When the 180° domain wall on (11-20) in wurtzite Zn0.833Cd0.167O (the armchair inversion boundary, one random arrangement of 240 sites) is calculated with r²SCAN+rVV10, the mean bond distance around Zn atoms in the domain interior is 1.972 angstrom, the mean bond distance around Cd atoms in the domain interior is 2.169 angstrom, the mean bond distance around Zn atoms at the domain wall is 1.971 angstrom and the mean bond distance around Cd atoms at the domain wall is 2.167 angstrom. We ran r²SCAN+rVV10 on the 180° domain wall on (11-20) in wurtzite Zn0.750Ca0.250O (the armchair inversion boundary, one random arrangement of 240 sites) and found that its mean bond distance around Zn atoms in the domain interior is 1.985 angstrom, its mean bond distance around Ca atoms in the domain interior is 2.232 angstrom, its mean bond distance around Zn atoms at the domain wall is 1.989 angstrom and its mean bond distance around Ca atoms at the domain wall is 2.272 angstrom. We ran r²SCAN+rVV10 on the 180° domain wall parallel to (10-10) in ZnSe (wurtzite, P6_3mc) (zigzag-type domain wall, IDB* configuration, strained biaxially by -3% transverse to the polar axis) and found that its mean bond distance around Zn atoms in the domain interior is 2.412 angstrom, its mean bond distance around Zn atoms at the domain wall is 2.405 angstrom and its mean zinc bond length at the transition state of the moving domain wall is 2.386 angstrom. When the 180° domain wall parallel to (11-20) in Zn0.750Cd0.250O (wurtzite, P6_3mc) (armchair inversion domain boundary, single random configuration of 240 sites) is calculated with r²SCAN+rVV10, the mean bond distance around Zn atoms in the domain interior is 1.975 angstrom, the mean bond distance around Cd atoms in the domain interior is 2.170 angstrom, the mean bond distance around Zn atoms at the domain wall is 1.974 angstrom and the mean bond distance around Cd atoms at the domain wall is 2.170 angstrom.